We ran r²SCAN+rVV10 with HSE06 band edges on the cubic GaP(110)/perovskite GdGaO₃(001) heterojunction (remark: 4f levels left out) and found that its valence band offset of GaP with respect to GdGaO₃ is 2.89 eV and its conduction band offset of GaP with respect to GdGaO₃ is -0.726 eV.

We ran r²SCAN+rVV10 with HSE06 band edges on R-3m MgCN2(01-12) on I41/a CaMoO4(101) and found that its valence band offset of MgCN₂ with respect to CaMoO₄ is 1.10 eV and its conduction band offset of MgCN₂ with respect to CaMoO₄ is 1.30 eV.

We ran r²SCAN+rVV10 with HSE06 band edges on the orthorhombic SrZnO₂(101)/tetragonal CdZnTe₂(100) [zincblende (110)] heterojunction and found that its valence band offset of SrZnO₂ with respect to CdZnTe₂ is -1.42 eV and its conduction band offset of SrZnO₂ with respect to CdZnTe₂ is 0.911 eV.

We ran r²SCAN+rVV10 with HSE06 band edges on the cubic LiCl(100)/hexagonal MoTe₂(0001) heterojunction and found that its valence band offset of LiCl with respect to MoTe₂ is -2.64 eV and its conduction band offset of LiCl with respect to MoTe₂ is 4.04 eV.

We ran r²SCAN+rVV10 with HSE06 band edges on the tetragonal Ca₄Sb₂O(001)/cubic Si(111) heterojunction, coincidence cell 3 and found that its valence band offset of Ca₄Sb₂O with respect to Si is -0.763 eV and its conduction band offset of Ca₄Sb₂O with respect to Si is -0.515 eV.

When the orthorhombic SrZrO₃(101)/c-BN(100) heterojunction is calculated with r²SCAN+rVV10 with HSE06 band edges, the valence band offset of SrZrO₃ with respect to BN is -1.86 eV and the conduction band offset of SrZrO₃ with respect to BN is -2.35 eV.

When the cubic GeTe(110)/cubic La₂Hf₂O₇(110) heterojunction is calculated with r²SCAN+rVV10 with HSE06 band edges, the valence band offset of GeTe with respect to La₂Hf₂O₇ is 3.23 eV and the conduction band offset of GeTe with respect to La₂Hf₂O₇ is -2.40 eV.

We ran r²SCAN+rVV10 with HSE06 band edges on the cubic Ge(110)/tetragonal CuAlSe₂(110) heterojunction and found that its valence band offset of Ge with respect to CuAlSe₂ is 1.40 eV and its conduction band offset of Ge with respect to CuAlSe₂ is -0.238 eV.

When the tetragonal MgF₂(100)/tetragonal BaHfN₂(001) heterojunction, coincidence cell 2 is calculated with r²SCAN+rVV10 with HSE06 band edges, the valence band offset of MgF₂ with respect to BaHfN₂ is -8.69 eV and the conduction band offset of MgF₂ with respect to BaHfN₂ is -1.20 eV.

We ran r²SCAN+rVV10 with HSE06 band edges on F-43m TiPtSn(110) on F-43m NbFeSb(110) and found that its valence band offset of TiPtSn with respect to NbFeSb is 0.445 eV and its conduction band offset of TiPtSn with respect to NbFeSb is 0.395 eV.

We ran r²SCAN+rVV10 with HSE06 band edges on the trigonal La₂O₃(0001)/rhombohedral RbTbS₂(0001) heterojunction (remark: 4f levels left out) and found that its valence band offset of La₂O₃ with respect to RbTbS₂ is -3.10 eV and its conduction band offset of La₂O₃ with respect to RbTbS₂ is -0.948 eV.

When R-3c Ga2O3(0001) on P63/mmc MoSe2(0001) is calculated with r²SCAN+rVV10 with HSE06 band edges, the valence band offset of Ga₂O₃ with respect to MoSe₂ is -2.18 eV and the conduction band offset of Ga₂O₃ with respect to MoSe₂ is 1.05 eV.

When the P-AuBr(001)/cubic NaF(100) heterojunction, coincidence cell 2 is calculated with r²SCAN+rVV10 with HSE06 band edges, the valence band offset of AuBr with respect to NaF is 2.86 eV and the conduction band offset of AuBr with respect to NaF is -3.47 eV.

When the cubic C(100)/ferroelectric orthorhombic ZrO₂(110) heterojunction, coincidence cell 3 is calculated with r²SCAN+rVV10 with HSE06 band edges, the valence band offset of C with respect to ZrO₂ is 2.83 eV and the conduction band offset of C with respect to ZrO₂ is 2.63 eV.

When the trigonal MgI₂(011̄1)/trigonal MgAl₂C₂(101̄1) heterojunction is calculated with r²SCAN+rVV10 with HSE06 band edges, the valence band offset of MgI₂ with respect to MgAl₂C₂ is -2.52 eV and the conduction band offset of MgI₂ with respect to MgAl₂C₂ is -0.907 eV.

We ran r²SCAN+rVV10 with HSE06 band edges on the trigonal BaMg₂P₂(0001)/tetragonal Ca₄As₂O(001) heterojunction, coincidence cell 2 and found that its valence band offset of BaMg₂P₂ with respect to Ca₄As₂O is -0.252 eV and its conduction band offset of BaMg₂P₂ with respect to Ca₄As₂O is -0.355 eV.

We ran r²SCAN+rVV10 with HSE06 band edges on the tetragonal LaOF(101)/orthorhombic BaZnOS(011) heterojunction, coincidence cell 2 and found that its valence band offset of LaOF with respect to BaZnOS is -2.44 eV and its conduction band offset of LaOF with respect to BaZnOS is 0.578 eV.

We ran r²SCAN+rVV10 with HSE06 band edges on the trigonal SrMg₂As₂(101̄1)/tetragonal BaS₃(101) heterojunction, coincidence cell 2 and found that its valence band offset of SrMg₂As₂ with respect to BaS₃ is 1.06 eV and its conduction band offset of SrMg₂As₂ with respect to BaS₃ is 0.462 eV.

When the cubic SrTiO₃(100)/tetragonal BaTe₃(001) heterojunction is calculated with r²SCAN+rVV10 with HSE06 band edges, the valence band offset of SrTiO₃ with respect to BaTe₃ is -0.423 eV and the conduction band offset of SrTiO₃ with respect to BaTe₃ is 1.53 eV.

We ran r²SCAN+rVV10 with HSE06 band edges on Pa-3 SrN2O6(100) on F-43m GaAs(100) and found that its valence band offset of SrN₂O₆ with respect to GaAs is -4.58 eV and its conduction band offset of SrN₂O₆ with respect to GaAs is -0.107 eV.

When the perovskite CaSnO₃(100)/tetragonal CuGaSe₂(110) heterojunction is calculated with r²SCAN+rVV10 with HSE06 band edges, the valence band offset of CaSnO₃ with respect to CuGaSe₂ is -3.18 eV and the conduction band offset of CaSnO₃ with respect to CuGaSe₂ is -0.340 eV.

We ran r²SCAN+rVV10 with HSE06 band edges on F-43m GaAs(100) on I4/mcm RbN3(112) and found that its valence band offset of GaAs with respect to RbN₃ is 2.69 eV and its conduction band offset of GaAs with respect to RbN₃ is -1.56 eV.

We ran r²SCAN+rVV10 with HSE06 band edges on the orthorhombic CaTiO₃(010)/antiperovskite K₃OI(100) heterojunction and found that its valence band offset of CaTiO₃ with respect to K₃OI is -0.564 eV and its conduction band offset of CaTiO₃ with respect to K₃OI is 1.01 eV.

When the tetragonal HfO₂(100)/trigonal BeF₂(101̄0) heterojunction is calculated with r²SCAN+rVV10 with HSE06 band edges, the valence band offset of HfO₂ with respect to BeF₂ is 2.94 eV and the conduction band offset of HfO₂ with respect to BeF₂ is -1.82 eV.

We ran r²SCAN+rVV10 with HSE06 band edges on the cubic ZnSe₂(100)/half-Heusler HoNiSb(100) heterojunction (remark: 4f levels left out) and found that its valence band offset of ZnSe₂ with respect to HoNiSb is -0.580 eV and its conduction band offset of ZnSe₂ with respect to HoNiSb is 0.659 eV.

When the orthorhombic Ca₃AsN(110)/cubic Si(111) heterojunction, coincidence cell 3 is calculated with r²SCAN+rVV10 with HSE06 band edges, the valence band offset of Ca₃AsN with respect to Si is 0.456 eV and the conduction band offset of Ca₃AsN with respect to Si is 0.971 eV.

We ran r²SCAN+rVV10 with HSE06 band edges on the orthorhombic Rb₂S₅(001)/InSe(0001) (P6₃/mmc) heterojunction and found that its valence band offset of Rb₂S₅ with respect to InSe is 0.209 eV and its conduction band offset of Rb₂S₅ with respect to InSe is 1.84 eV.

When the antifluorite Li₂O(111)/cubic SrMnO₃(111) heterojunction is calculated with r²SCAN+rVV10 with HSE06 band edges, the valence band offset of Li₂O with respect to SrMnO₃ is 0.809 eV and the conduction band offset of Li₂O with respect to SrMnO₃ is 5.53 eV.

We ran r²SCAN+rVV10 with HSE06 band edges on P-43m Cu3VSe4(110) on Fd-3m Si(110), fit 2 and found that its valence band offset of Cu₃VSe₄ with respect to Si is -0.394 eV and its conduction band offset of Cu₃VSe₄ with respect to Si is 0.187 eV.

We ran r²SCAN+rVV10 with HSE06 band edges on Pmn21 Cu2HgSiS4(110) on Pmc21 AlGaN2(110) [wurtzite (10-10)], fit 2 and found that its valence band offset of Cu₂HgSiS₄ with respect to AlGaN₂ is 1.71 eV and its conduction band offset of Cu₂HgSiS₄ with respect to AlGaN₂ is -1.04 eV.

When the kesterite Cu₂ZnSnS₄(001)/cubic LaAlO₃(100) heterojunction is calculated with r²SCAN+rVV10 with HSE06 band edges, the valence band offset of Cu₂ZnSnS₄ with respect to LaAlO₃ is 2.11 eV and the conduction band offset of Cu₂ZnSnS₄ with respect to LaAlO₃ is -1.43 eV.

We ran r²SCAN+rVV10 with HSE06 band edges on F-43m AlAs(110) on Pm-3m Ca3BiN(110) and found that its valence band offset of AlAs with respect to Ca₃BiN is -1.91 eV and its conduction band offset of AlAs with respect to Ca₃BiN is -0.634 eV.